DFT results

Na6Cl5Br in Cmmm, No. 65, biaxial ε∥ = -1.5%, (010) plane; PBE; lowest optical phonon at the zone centre (negative if imaginary) 60.54 cm⁻¹; mean electronic relative permittivity 2.561; long-wavelength refractive index (mean over directions) 1.600
Cd5Se2Te3 in I-4m2, No. 119; r²SCAN; lowest optical phonon at the zone centre (negative if imaginary) 29.05 cm⁻¹
GeSiN2O in Cc, No. 9; PBE; lowest optical phonon at the zone centre (negative if imaginary) 162.8 cm⁻¹; mean electronic relative permittivity 3.707; long-wavelength refractive index (mean over directions) 1.925
TiSn in P63/mmc, No. 194; PET-OMAD-S (machine-learned potential); lowest optical phonon at the zone centre (negative if imaginary) -115.0 cm⁻¹